First-principles data

1. KCdSbBrCl5 [P1]: LAK (remark: doubtful: it includes the strain energy of another functional's geometry) excess enthalpy over a mechanical mixture of P312 KCdSbCl<sub>6</sub> and P312 KCdSbBr<sub>6</sub> -0.142 meV per atom
2. KCdSbBr3Cl3 [P1]: LAK (remark: doubtful: it includes the strain energy of another functional's geometry) excess enthalpy over a mechanical mixture of P312 KCdSbCl<sub>6</sub> and P312 KCdSbBr<sub>6</sub> -1.995 meV per atom